[DFT (r2SCAN)] beta-MoB2 (R-3m), neutral H interstitial, 24-atom cell: N(E) within ~0.4 eV of E_F = 0.255 states/eV per atom
[r2SCAN+SOC] YRh2Ge2 (I4/mmm): N(E) within ~0.4 eV of E_F = 0.458 states/eV per atom
[DFT-PBE] tetragonal Ni3Cu3Sb2 (P-4m2, no. 115): N(E) within ~0.4 eV of E_F = 0.535 states/eV per atom
[DFT-PBE] monoclinic In2Ga4AsN5 (Cm, no. 8): N(E) within ~0.4 eV of E_F = 0.058 states/eV per atom, mixing energy relative to InGa2N3 and InGa2As3 in the Cmc21 structure = 141.1 meV per atom
[DFT-PBEsol] trigonal Ga2NP (P3m1, no. 156), S dopant on a P site (SP), 1 out of 9: N(E) within ~0.4 eV of E_F = 0.061 states/eV per atom
[DFT-PBEsol] Au3CuNi2Sn2 (Amm2), Zn substituting for Cu, 1 in 4: N(E) within ~0.4 eV of E_F = 0.484 states/eV per atom
[rSCAN] orthorhombic tantalum monocarbide (TaC) (Immm, no. 71): N(E) within ~0.4 eV of E_F = 0.296 states/eV per atom
[DFT-PBE] orthorhombic HfTiSi4 (Amm2, no. 38), Al dopant on a Si site (AlSi) (site 3 of 4), Al doping level: 12.5%: N(E) within ~0.4 eV of E_F = 0.265 states/eV per atom
[DFT (r2SCAN)] In3B2AlSb6 (P2), Sn substituting for Sb (next to 1 B), 1 in 12: N(E) within ~0.4 eV of E_F = 0.155 states/eV per atom
[DFT (LDA)] Sn2S2SeTe (P3m1), neutral Sn-on-Te antisite, under -0.75% of biaxial strain in the (0001) plane (on the ordered crystal's own axes), 24-atom cell: N(E) within ~0.4 eV of E_F = 0.338 states/eV per atom
[DFT-PBEsol] CaCu5-type YCo5: N(E) within ~0.4 eV of E_F = 1.376 states/eV per atom, near-E_F spin polarization = -71.78 %, maximum atom-resolved spin moment = 1.571 μ_B [experiment: ordered moment 1.72 μB (CaCu5 type, for Co, 3g site, neutron diffraction)]
[DFT (LDA)] pyrite-type copper disulfide: N(E) within ~0.4 eV of E_F = 0.458 states/eV per atom